Simulation summary

We ran PBEsol on AlB2-type YB2 [P6/mmm] (-1% uniaxial strain along [11-20]) and found that its lowest zone-center optical phonon frequency (negative if imaginary) is 356.0 cm⁻¹. We ran PET-OMat-S (machine-learned potential) on hexagonal ordered MnSn0.5Si0.5 [P-6m2] and found that its lowest zone-center optical phonon frequency (negative if imaginary) is 88.84 cm⁻¹.